Calculated properties

| Formula | Functional | Remark | Junction contact potential [eV] |
|---|---|---|---|
| MoN(10-10)/fcc Co(100) | r2SCAN+rVV10 | the work of separation and contact potential missed their lab checks | 0.48 |
| Cmcm Fe3Al2Si4(010) on Pm-3m ThRh3(110) | r2SCAN+rVV10 | the work of separation and contact potential missed their lab checks | 0.22 |
| Pm-3m NdZn(110) on P6322 Ni3N(11-21) | r2SCAN+rVV10 | the work of separation and contact potential missed their lab checks | -1.79 |
| LaNi2(111)/Ni2In3(10-10) | r2SCAN+rVV10 | - | -1.12 |